Calculated properties

| Formula | Symmetry | System | Method | Remark | Hole mass (harmonic mean over directions) [m_e] |
|---|---|---|---|---|---|
| Li2VNbO6 | R3 | lattice parameters set to Li2TaNbO6 values | PBE | - | 2.401 |
| TlGaSTe | Pm | - | PBEsol | doubtful: the gap is so narrow that the bands may be inverted | 0.767 |